With DFT-r2SCAN, we obtain for RbNaIn2Te4 (P4/mcc) a formation energy of -0.8 eV per atom.

Calculations on W2OsB2 (P4/mbm) with DFT-r2SCAN yield a formation energy of -0.1 eV per atom.

With DFT-r2SCAN, we obtain for GaMnSc (#129) a formation energy of -0.5 eV per atom.

Calculations on Fe2O5As (#58) with r2SCAN+U yield a formation energy of -1.6 eV per atom.